First-principles data

* C₂₄H₁₆Cu₄N₃₀ (P-1): r²SCAN+rVV10 shifted to the HSE06 gap long-wavelength limit of the optical refractive index n∞ 2.07, optical dielectric constant 4.28, n(589 nm) 2.37, long-wavelength Δn 0.697, birefringence Δn at 589 nm 0.851, threshold energy for direct absorption of 1 per micrometer 2.09 eV
* K₂NaSbF₆ (P2₁/c): DFT (r2SCAN) hole effective mass along b 6.4 m_e, hole effective mass mh* at 13° from [001] 8.1 m_e, hole eff. mass (13° from bc-plane normal) 9.7 m_e